DFT results

When C on Si's site next to interstitial F in 4H-SiC (P63mc) (on the hexagonal site of Si, net spin 0 μB at charge +1 and 1 μB at charge 0) is calculated with HISS + one-dimensional multiphonon theory with HSE06 coupling (remark: one charge is never the lowest (negative U); from an extrapolated curve; other routes probably dominate; such values missed their lab check badly, and real capture can be far faster), the direct NMP electron capture cross section, 300 K, charge state +1 is 1.7e-15 cm². When Ca on Hf's site next to interstitial H in monoclinic HfO2 (P21/c) (net spin 1 μB at charge -2 and 0 μB at charge -3, in a metastable form at charge -2) is calculated with HSE06 + one-dimensional multiphonon theory (remark: one charge is never the lowest (negative U); the pair isn't bound at some charges; depends on where the coupling is taken; such values missed their lab check badly, and real capture can be far faster), the direct NMP electron capture cross section, 300 K, charge state -2 is 8.5e-19 cm², the direct NMP electron capture cross section, 150 K, charge state -2 is 4.6e-20 cm², the direct NMP electron capture cross section, 450 K, charge state -2 is 3.2e-18 cm², the C$_n$ (300 K, direct multiphonon capture, defect charge q = -2 before capture) is 7.9e-12 cm³/s and the activation energy of the electron capture cross-section near 300 K, charge state -2 is 0.09 eV. We ran HSE06 + one-dimensional multiphonon theory on the $\mathrm{Zn_{Si}}$-$\mathrm{Co_{i}}$ complex in diamond cubic Si (Fd$\bar{3}$m) (net spin 1 μB at charge 0 and 2 μB at charge -1) (remark: the spin is unsure; the carrier changes its orbital on the way; from an extrapolated curve; other routes probably dominate; such values missed their lab check badly, and real capture can be far faster) and found that its direct NMP electron capture cross section, 300 K, charge state 0 is 1.6e-24 cm², its direct NMP electron capture cross section, 450 K, charge state 0 is 1.9e-22 cm² and its C$_n$ (300 K, direct multiphonon capture, defect charge q = 0 before capture) is 3.3e-17 cm³/s. When the $\mathrm{V_{Al}}$-$\mathrm{V_{N}}$ complex in wurtzite AlN (P6$_3$mc) (net spin 1 μB at charge -1 and 0 μB at charge -2) is calculated with DD-r2SCAN + one-dimensional multiphonon theory with HSE06 coupling (remark: the carrier changes its orbital on the way; from an extrapolated curve; other routes probably dominate; such values missed their lab check badly, and real capture can be far faster), the direct NMP hole capture cross section, 300 K, charge state -2 is 3.7e-21 cm².